DFT results

Q: What does GGA-PBE give for TiWMoNi (F-43m)?
A: The electronic density of states near the Fermi level (within about 0.2 eV) is 1.281 states/eV per atom and the Fermi velocity averaged over the Fermi surface is 2.584 10⁵ m/s.

Task: estimate the PBE+D3(BJ)-ATM result for ordered Na0.5Li0.5Te (P3m1) (remark: doubtful).
Answer: electronic density of states near the Fermi level (within about 0.2 eV) 0.063 states/eV per atom

Q: What does PBE+D3(BJ) give for TiReS3Te (P3m1)?
A: The electronic density of states near the Fermi level (within about 0.2 eV) is 0.813 states/eV per atom.

Q: What does GGA-PBEsol give for ZrTi3Si3Ge (Pm) (+1.6% equibiaxial strain in (001), other strain components zero)?
A: The electronic density of states near the Fermi level (within about 0.2 eV) is 0.305 states/eV per atom, the strain energy Es is 8.391 meV atom⁻¹ and the ⟨σ∥⟩ (tension positive) is 5.351 GPa.

Q: What does GGA-PBEsol give for CoAuSi2 (Pmn2_1) (-1.2% [100] uniaxial strain)?
A: The electronic density of states near the Fermi level (within about 0.2 eV) is 0.367 states/eV per atom.

Q: What does GGA-PBEsol give for rock-salt BeTe?
A: The electronic density of states near the Fermi level (within about 0.2 eV) is 0.312 states/eV per atom, the Fermi velocity averaged over the Fermi surface is 6.950 10⁵ m/s and the E − EWZ is 443.7 meV atom⁻¹.

Task: estimate the GGA-PBEsol result for W3Ti2 (I4/mmm).
Answer: electronic density of states near the Fermi level (within about 0.2 eV) 1.175 states/eV per atom, Drude plasma energy ħω_p averaged over directions 5.279 eV, unscreened plasma energy in the basal plane 5.748 eV, c-axis Drude plasma frequency 4.189 eV, direction-averaged ρλ 7.191 10⁻¹⁶ Ω m² and bulk resistivity × MFP, basal plane 5.976 10⁻¹⁶ Ω m²

Q: What does revPBE give for Ca2Pb3Sn3 (P-4m2) (remark: doubtful)?
A: The electronic density of states near the Fermi level (within about 0.2 eV) is 0.423 states/eV per atom.